DFT results

SiIOCH(CH2N(CH3)2)(CH3) fragment on Ni–Si-terminated NiSi (111) by RPBE//rev-vdW-DF2 (remark: the same calculation in rev-vdW-DF2 missed its lab check) → formation energy (against CH4(g), NH3(g), H2O(g), SiH4(g), HI(g) and H2(g)) 4.46 eV
the gas-phase abstraction Cu(acac)2 + OH → Cu(CH3C(O)CHC(CH2)O)(acac) + H2O, acac: acetylacetonate by transition-state theory with Eckart tunneling on r²SCAN-D4//ωB97X-D3(BJ) (remark: not checked against measurements) → log₁₀ of the second-order rate constant (cm³ molecule⁻¹ s⁻¹) in the infinite-pressure limit at 100 °C -9.3, log₁₀ of the second-order rate constant (cm³ molecule⁻¹ s⁻¹) in the infinite-pressure limit at 200 °C -9.6, log₁₀ of the second-order rate constant (cm³ molecule⁻¹ s⁻¹) in the infinite-pressure limit at 300 °C -10.0, log₁₀ of the second-order rate constant (cm³ molecule⁻¹ s⁻¹) in the infinite-pressure limit at 400 °C -10.3